DFT results

| formula | space group | case | functional | remark | result |
|---|---|---|---|---|---|
| amorphous In-Ga-Zn-O (In:Ga:Zn = 4:2:3) | - | Ga atom (bonded to 4 O; to 5 O without the defect; 2.40 Å from the defect) at an O vacancy (charge +2; the missing O was bonded to 1 In, 2 Ga and 1 Zn; nearest metals In at 2.2 Å, Ga at 2.2 Å, Ga at 2.4 Å, Zn at 3.1 Å and Ga at 3.2 Å) | DFT-r2SCAN | such values missed their lab check; a learned potential made the glass; the structure isn't a minimum in HSE06 | ⁷¹Ga quadrupole coupling constant (C_Q) 21.0 MHz; asymmetry parameter of the nuclear quadrupole interaction 0.36 |
| HfZrO4 | Pc | vacancy of Hf, polar orthorhombic phase, Hf and Zr in alternate (001) planes, charge -1, spin 1/2, about C1 symmetry, nucleus: Zr with 7 O at 2.05 to 2.33 Å, 4.18 Å from the atom with the most spin | PBEsol on HSE06 geometries | the state is in doubt; the isotropic part lacks core polarization | b(⁹¹Zr) (axial hf coupling, A∥ = a + 2b) -0.39 MHz |
| amorphous Al2O3 with 7.2 OH/nm² | - | Mo(CO)6 adsorbed on a full inhibitor layer of ethanol (bound by EtOH + OH* → C2H5O* + H2O; 5.4 per nm²), A = 1.11 nm² per cell | transition-state theory on ωB97M-V//r2SCAN+rVV10 | not checked against measurements; one patch of a glass that a learned potential made; the slab has a lower form; with estimated vibrations | activation energy for molecular desorption from the Arrhenius equation at 250 °C 0.55 eV; log10 of the rate constant for non-dissociative desorption in s⁻¹ at 150 °C 9.9; log10 of the rate constant for non-dissociative desorption in s⁻¹ at 250 °C 11.2; log10 of the rate constant for non-dissociative desorption in s⁻¹ at 350 °C 12.0 |
| dissociative ionization of gaseous CF3CH2CH3 into CH3CH2CF2 + F⁺ + 2 e⁻ by electron impact | - | parent molecule: 1,1,1-trifluoropropane | PBE0-D3(BJ)//ωB97X-D3(BJ) | - | thermochemical onset at 0 K 22.71 eV |
| gaseous RhCp(py)⁻ | - | doublet, rearranged, anion of: (cyclopentadienyl)(pyridine)rhodium | ωB97X-D3(BJ) | - | ZPVE 4.658 eV |
| tetragonal (P42/nmc) Hf0.5Zr0.5O2 with Ce on 6.25% of the cation sites | - | clamped to the polar phase's (001) plane at 0% biaxial strain, in its own lowest orientation, one quasi-random Hf15Zr15Ce2O64 cell | r2SCAN+rVV10 | - | average Bader charge per Ce atom 2.42 e; average Bader charge per Hf atom 2.73 e; average Bader charge per Zr atom 2.70 e; average Bader charge per O atom -1.35 e |
| TiCpCl2 adsorbed on Si-terminated TiSi(210) (axes b < c < a) | - | - | rev-vdW-DF2 | this method missed its lab check | E_f (vs. Ti(s), CH4(g), HCl(g), H2(g)) 0.01 eV |
| zirconium diboride (ZrB2) | P6/mmm, hexagonal | Co_B defect, chemical potentials bounded by the elemental phases or spontaneous vacancy formation, competing compounds not considered | PBEsol on r2SCAN geometries | not checked against measurements; may not be converged with the cell's size | heat of solution of bulk cobalt at the Zr-rich limit 1.25 eV; heat of solution of bulk cobalt at the B-rich limit 2.87 eV |
| YGa2 | P6/mmm, hexagonal | geometry optimized at the r²SCAN level | LAK + Boltzmann transport with a constant mean free path | the same calculation in r2SCAN missed its lab check; the lattice has imaginary phonons at 295 K in one or more functionals | single-band carrier concentration at 295 K from the absolute value of the mean R_H 6.43 ×10²² cm⁻³; carrier Hall mobility normalised to a mean free path of 1 nm at 295 K 0.637 cm2/V·s |
| oxygen vacancy occupied by one hydrogen atom in amorphous InGaZnO4 (quench rate 3 K/ps) | - | charge: 0, H–Ga bond: 1.68 Å, H–In bond: 1.94 Å, nearest O to H: 2.69 Å | DFT-r2SCAN | a learned potential made the glass | Q_B(H) -0.45 e |
| polar orthorhombic hafnium oxide | Pca21, orthorhombic | Ru_i defect, at the energy minimum of the migration path | DFT-HSE06 | a rival form or path lies close; the supercell may bias an open shell's anisotropy; not checked against measurements | minimum eigenvalue of the elastic dipole tensor P(q = +1), electron chemical potential at the VBM (positive for a defect that expands the host) 19.1 eV; intermediate principal double-force moment of the defect (elastic dipole, positive = expansive), charge +1, Fermi level at the top of the valence band 21.5 eV; P_max(q = +1, E_F = E_VBM), largest eigenvalue of the elastic dipole tensor (positive = expansion) 30.5 eV |
| gas-phase dissociation GeCl(OMe) → Ge(OMe) + Cl | - | - | r2SCAN-D4//ωB97X-D3(BJ) | not checked against measurements | BDE(0 K) 4.34 eV |
| clean MgO(100) with adsorbed CF2 | - | non-dissociative adsorption, θ = 0.71 nm⁻² | r2SCAN+rVV10 | at best metastable, as a reacted form is lower in r2SCAN+rVV10 | min. d(F–Mg), adsorbate F to surface Mg 2.22 angstrom; min. d(C–Mg), adsorbate C to surface Mg 2.15 angstrom; min. d(C–O), adsorbate C to surface O 1.40 angstrom; largest C-F bond length change upon adsorption 0.150 angstrom |
| amorphous ternary oxide containing indium and zinc in a mole ratio of 1 to 1 | - | In atom (bonded to 5 O; 3.46 Å from the defect) at an O vacancy (charge 0; the missing O was bonded to 3 In and 1 Zn; nearest metals Zn at 1.9 Å, In at 2.1 Å, In at 2.2 Å, In at 2.7 Å and Zn at 3.3 Å) | DFT-r2SCAN | not checked against measurements; a learned potential made the glass; the structure isn't a minimum in HSE06; it may ionize in a larger cell; with the core hole its sign may differ | initial-state In 1s core-level shift (CLS) from the mean In binding energy in the defect-free film 0.31 eV; change in the atom's initial-state In 1s binding energy on introducing the defect 0.00 eV |
| Pbcn-phase HfO2 with Ti substituting 6.25% of the cations | - | ε_xx = ε_yy = +1% referred to the polar phase's (111) plane, this phase's own lowest-energy orientation, one SQS realization, Hf30Ti2O64 | HSE06 on r2SCAN+rVV10 geometries | not checked against measurements | E_HOMO − E_HOMO(polar Pca2_1 film), anion-aligned -0.24 eV; conduction band minimum relative to that of the polar Pca21 film (aligned at the anions) 0.31 eV |
| the reaction Ni(dmap)2* → Ni(dmap)* + dmap* on Ni/Si-terminated NiSi(111) | - | dmap: 1-dimethylamino-2-propoxide | RPBE//rev-vdW-DF2 | the surface itself rearranges; DFT didn't follow the whole path | intrinsic activation energy of the surface step, from the adsorbed reactant 0.00 eV; apparent activation energy relative to the gas-phase reactant -0.40 eV |